Computed values

When the reaction Mo(CH2CHCH2)Cp(CO)2* → MoCp(CO)2* + CH2CHCH2* on Mo(110) is calculated with harmonic transition-state theory on optB88-vdW//rev-vdW-DF2 (remark: the same calculation in rev-vdW-DF2 missed its lab check on barriers; it probably has a faster way to split; only an estimate, as no saddle converged), the log10 k<sub>f</sub>(200 °C) in s⁻¹ is 11.7, the log10 k<sub>f</sub>(300 °C) in s⁻¹ is 12.0, the log10 k<sub>f</sub>(400 °C) in s⁻¹ is 12.1, the log10 k<sub>b</sub> (s⁻¹ per site, unit coverages) at 300 °C is -0.4 and the common logarithm of the reaction probability per molecule striking the surface from the gas at 300 °C is 0.0. When the loss of one H atom from adsorbed RuO<sub>3</sub>(OH) to the Ru(10-11) surface, leaving RuO<sub>4</sub>* and H* is calculated with harmonic transition-state theory on r²SCAN+rVV10//rev-vdW-DF2 (remark: the same calculation in rev-vdW-DF2 missed its lab check on barriers; a bond is so stretched that an adsorbate may be little more than its pieces; the barrier may be far too high, as the path may not begin at the reactant's lowest pose), the log10 k<sub>f</sub>(200 °C) in s⁻¹ is 0.1, the log10 k<sub>f</sub>(300 °C) in s⁻¹ is 2.4 and the log10 k<sub>f</sub>(400 °C) in s⁻¹ is 4.1. We ran harmonic transition-state theory on RPBE//rev-vdW-DF2 on the loss of one H atom from adsorbed CH<sub>3</sub>N(CH)CH<sub>3</sub> to the Ir(111) surface, leaving CH<sub>3</sub>N(CH)CH<sub>2</sub>* and H* and found that its log10 k<sub>f</sub>(200 °C) in s⁻¹ is 3.8, its log10 k<sub>f</sub>(300 °C) in s⁻¹ is 5.4, its log10 k<sub>f</sub>(400 °C) in s⁻¹ is 6.5 and its log10 k<sub>b</sub> (s⁻¹ per site, unit coverages) at 300 °C is 4.4. We ran harmonic transition-state theory on r²SCAN+rVV10//rev-vdW-DF2 on Ru(CO)<sub>3</sub>(a) → Ru(CO)<sub>2</sub>(a) + CO(a) on the (110) face of CsCl-prototype RuSi terminated by both Ru and Si (remark: the same calculation in rev-vdW-DF2 missed its lab check on barriers) and found that its log10 k<sub>f</sub>(200 °C) in s⁻¹ is 5.7, its log10 k<sub>f</sub>(300 °C) in s⁻¹ is 6.9, its log10 k<sub>f</sub>(400 °C) in s⁻¹ is 7.8 and its log10 k<sub>b</sub> (s⁻¹ per site, unit coverages) at 300 °C is 4.5.